Crystal; System; Theory; Remark; Result
ion-pair production in the gas phase (e + SrBr2 → SrBr⁺ + Br⁻ + e); -; PBE0-D3(BJ)//ωB97X-D3(BJ); not checked against measurements; thermochemical reaction threshold ΔE(0 K) 6.58 eV
gaseous Ni(MeCp)(allyl)⁻; anion of: (allyl)(methylcyclopentadienyl)nickel; ωB97M-V//ωB97X-D3(BJ); -; spin multiplicity of the ground state 2